Computed values

| Compound | Space group | System | Method | Remark | off-center displacement of Sb [Å] |
|---|---|---|---|---|---|
| InP | - | Sb on the In site, charge-neutral | r2SCAN | - | 0.00 |
| ZnInGaO₄ | R3m | Sb on the Zn site, ordered approximant, net defect charge +3 e | r2SCAN | - | 0.09 |
| GaP | - | Sb on the Ga site, charge-neutral | r2SCAN | its structure depends on the supercell's size | 0.29 |
| GaN | - | Sb on the Ga site, net charge +2 e | r2SCAN | - | 0.02 |
| β-Si₃N₄ | - | Sb on the Si site, charge state -1, Sb relaxed off-center, resembling an interstitial–vacancy pair | r2SCAN | - | 1.70 |
| c-BN | - | Sb on the B site, charge-neutral | r2SCAN | - | 0.29 |
| wurtzite AlN | P63mc | Sb on Al's site, charge +2 | r2SCAN | - | 0.03 |